Simulation summary

the reaction Rh(cod)* + O* → Rh(cyclo[CH2CH2CHCHCH2CHCHCH])* + OH* on Rh(211), cod: 1,5-cyclooctadiene by rev-vdW-DF2 (remark: this method puts whole depositions too far uphill) → ΔE_r (each adsorbed species calculated separately) -0.34 eV
Pt substituting for one Ru atom at a depth of 1.3 Å in Al-terminated RuAl(100) by RPBE on rescaled rev-vdW-DF2 geometries (remark: the same calculation in rev-vdW-DF2 missed its lab check on pure metals) → E_f(Pt_Ru) with respect to solid Pt and Ru -0.87 eV, segregation energy E_seg with respect to the same type of site at a depth of 4.3 Å (negative if this site is favoured) 0.46 eV